- rhombohedral bismuth antimonide (space group #160): r2SCAN-L enthalpy of mixing ΔH_mix with respect to pure R-3m bismuth and R-3m antimony -18.44 meV atom⁻¹